DFT results

Compound	Space group	Case	Functional	Vacuum work function [eV]
CuAu3 (110)	Pm-3m	top layer 2 Au, then CuAu	r2SCAN	5.0
Y2Mn2B2C	C2/m	(100) surface, ending in half a plane of Y over C	r2SCAN	3.2
MnInCr4S8	F-43m	(111) surface, ending in half a plane of Cr over Mn	r2SCAN	4.4
L12 VPt3 (100)	-	top layer VPt, then 2 Pt	r2SCAN	5.0